crystal, case, method, remark, result
polar orthorhombic (Pca21) ZrO2 with Ce on 12.5% of the cation sites, "(001) film at 0% biaxial strain, one quasi-random Zr28Ce4O64 cell, uniform polarization reversal through the tetragonal structure", r2SCAN+rVV10, this method missed its lab check; real films switch at far lower fields, "intrinsic coercive field for forward switching, from the steepest slope of the energy path 7.0 MV/cm; intrinsic coercive field from max. dE/dP along the path, backward switching 6.5 MV/cm"
the gas-phase ligand exchange NbCp(CO)4 + Al(CH3)3 → Nb(CH3)(CO)4 + Al(CH3)2Cp, -, r2SCAN-D4//ωB97X-D3(BJ), "not checked against measurements; the saddle lies below the separated products; part of the path wasn't followed, so the barrier may be higher", enthalpy of activation at 298 K measured from the separated reactants along the singlet path 145.6 kJ/mol
"slab of orthorhombic Hf0.5Zr0.5O2 between the (001) faces of two tungsten electrodes, with a further 6.0 O atoms per square nanometre", O atom (bonded to 1 W at 2.00 Å and 2 Zr at 2.09 to 2.12 Å; 3.4 Å from the defect's centre; 2.1 Å into the orthorhombic Hf0.5Zr0.5O2 from the electrode's outer plane that the polarization points towards) at C on O's site (in the electrode's outer plane that the polarization points towards) in a stack, PBEsol ΔSCF on r2SCAN geometries, "atoms' shifts narrowly missed their lab check; one small model of the interface; the stack has a lower, rebuilt form; atoms move off their sites; the shift's zero is unsure by a few tenths of an eV", O 1s core-level binding-energy shift relative to the mean line 3 to 5.5 Å from the metal in the defect-free orthorhombic Hf0.5Zr0.5O2 0.04 eV; initial-state part of the O 1s shift (relative to the mean line 3 to 5.5 Å from the metal in the orthorhombic Hf0.5Zr0.5O2 without the defect) 0.57 eV; final-state (screening) part of the O 1s shift (relative to the mean line 3 to 5.5 Å from the metal in the orthorhombic Hf0.5Zr0.5O2 without the defect) -0.53 eV
"bare Si(100), with buckled dimers (p(2×2))", "C atom (in C4H12NSi; bonded to 2 H, N and C; one of 2 alike) of reacted SiH2(NEt2)2 (split into C4H12NSi (on Si) and C4H10N (on Si)), coverage 0.42 per nm²", HSE06 ΔSCF on r2SCAN+rVV10 geometries, "its lab check passed, but had no case like this; other products may be lower", BE(C 1s) relative to E_vac of the surface prior to adsorption (single-line experimental calibration) 291.18 eV